Simulation summary

DFT-PBE run on monoclinic Cd3Zn5S5Se3 in No. 8, +1.6% strain along [010], no Poisson relaxation finished: hole mass (harmonic mean over directions) = 0.342 m_e, energy relative to the unstrained cell = 1.341 meV/atom, uniaxial stress, positive in tension = 1.367 GPa
DFT-PBEsol run on tetragonal Ru2Si3, +1.5% biaxial strain in (001), no Poisson relaxation finished: hole mass (harmonic mean over directions) = 0.392 m_e, mean in-plane stress, positive in tension = 7.292 GPa [lab value: unstrained Ru2Si3 (orthorhombic, Pbcn): hole mass 7.5 m_e (derived from temperature dependence of transport, Hall mobility and Seebeck)]
GFN1-xTB (tight binding) run on β-Si3N4, under biaxial strain of +0.5% in the (0001) plane finished: hole mass (harmonic mean over directions) = 1.718 m_e, energy relative to the unstrained cell = 0.734 meV/atom, mean in-plane stress, positive in tension = 2.049 GPa
GLLB-SC run on InGaO3 II, -4.5% biaxial strain in (11-20), no Poisson relaxation (remark: doubtful) finished: hole mass (harmonic mean over directions) = 1.682 m_e
GFN1-xTB (tight binding) run on TiO2-II in No. 60 finished: hole mass (harmonic mean over directions) = 1.079 m_e [lab value: TiO2 (anatase, I41/amd): hole mass 0.8 m_e (298 K)]
DFT-PBEsol run on trigonal Cs2PtC2 in No. 164 (remark: doubtful) finished: hole mass (harmonic mean over directions) = 0.379 m_e
LAK run on Lu2CdS4 in Fd-3m finished: hole mass (harmonic mean over directions) = 0.553 m_e
DFT-PBEsol run on orthorhombic Mg2Zn3O5 in No. 44, +2% uniaxial strain parallel to [100] finished: hole mass (harmonic mean over directions) = 1.380 m_e, energy relative to the unstrained cell = 1.584 meV/atom, uniaxial stress, positive in tension = 2.179 GPa